DFT-r2SCAN run on monoclinic Cu2Mg2Sr in #12 finished: copper 3d occupation number per atom = 9.9, occupied Cu 3d band centre relative to EF = -3.09 eV
DFT-r2SCAN run on monoclinic Fe2SbSe3 in #6 finished: selenium 4p occupation number per atom = 4.6, occupied Se 4p band centre relative to EF = -3.55 eV
DFT-r2SCAN run on monoclinic CoLa4Sb in #11 finished: antimony 5s occupation number per atom = 1.5, occupied Sb 5s band centre relative to EF = -9.34 eV, antimony 5p occupation number per atom = 3.7, occupied Sb 5p band centre relative to EF = -2.64 eV
DFT-r2SCAN run on monoclinic Pt6La2Sb in #12 finished: lanthanum 5d occupation number per atom = 2.1, occupied La 5d band centre relative to EF = -3.44 eV, lanthanum 4f occupation number per atom = 0.2, occupied La 4f band centre relative to EF = -2.62 eV, platinum 5d occupation number per atom = 9.0, occupied Pt 5d band centre relative to EF = -3.41 eV
DFT-r2SCAN run on monoclinic K3FeC6N6 in #14 finished: nitrogen 2p occupation number per atom = 3.7, centre of gravity of the occupied N 2p states with respect to the top of the valence band = -2.72 eV
r2SCAN+rVV10 run on monoclinic C30H32Cl2Cu2N6O2S2 in #12 finished: nitrogen 2p occupation number per atom = 3.1, centre of gravity of the occupied N 2p states with respect to the top of the valence band = -6.10 eV, hydrogen 1s occupation number per atom = 0.6, centre of gravity of the occupied H 1s states with respect to the top of the valence band = -7.27 eV, copper 3d occupation number per atom = 9.7, centre of gravity of the occupied Cu 3d states with respect to the top of the valence band = -0.78 eV
r2SCAN+rVV10 run on P2Se in Cm finished: phosphorus 3p occupation number per atom = 3.2, selenium 4p occupation number per atom = 4.2, centre of gravity of the occupied Se 4p states with respect to the top of the valence band = -3.77 eV
r2SCAN+U run on CrNbF6 in I4/mmm finished: chromium 3d occupation number per atom = 4.2, centre of gravity of the occupied Cr 3d states with respect to the top of the valence band = -2.10 eV, niobium 4d occupation number per atom = 2.5, centre of gravity of the occupied Nb 4d states with respect to the top of the valence band = -5.60 eV, fluorine 2p occupation number per atom = 5.6, centre of gravity of the occupied F 2p states with respect to the top of the valence band = -6.79 eV
DFT-r2SCAN run on rhombohedral Co4ZrHf3 in #166 finished: hafnium 5d occupation number per atom = 3.2, occupied Hf 5d band centre relative to EF = -2.60 eV, zirconium 4d occupation number per atom = 3.2, occupied Zr 4d band centre relative to EF = -2.54 eV, cobalt 3d occupation number per atom = 7.7, occupied Co 3d band centre relative to EF = -2.51 eV
DFT-r2SCAN run on tetragonal GaIrMo in #107 finished: molybdenum 4d occupation number per atom = 5.2, occupied Mo 4d band centre relative to EF = -3.20 eV, iridium 5d occupation number per atom = 7.9, occupied Ir 5d band centre relative to EF = -3.96 eV, gallium 4s occupation number per atom = 1.0, occupied Ga 4s band centre relative to EF = -8.17 eV
r2SCAN+U run on tetragonal VMg30CaO32 in #123 finished: vanadium 3d occupation number per atom = 3.6, centre of gravity of the occupied V 3d states with respect to the top of the valence band = -1.07 eV, oxygen 2p occupation number per atom = 5.5, centre of gravity of the occupied O 2p states with respect to the top of the valence band = -4.83 eV
DFT-r2SCAN run on Ti3Te2Se2 in C2/m finished: titanium 3d occupation number per atom = 2.9, occupied Ti 3d band centre relative to EF = -2.30 eV, tellurium 5s occupation number per atom = 1.8, occupied Te 5s band centre relative to EF = -11.97 eV, tellurium 5p occupation number per atom = 4.5, occupied Te 5p band centre relative to EF = -3.59 eV